Formula	Space group	System	Method	Result
Ti4CN3	R-3m	dilute W solute	DFT-r2SCAN	heat of solution of W 0.49 eV; heat of solution of W at saturation 0.85 eV; change of volume by one atom of W 0.9 Å³
Bi₄Pt₂Rh	C2/m	-	DFT-r2SCAN	net magnetic moment 0.0 μB/atom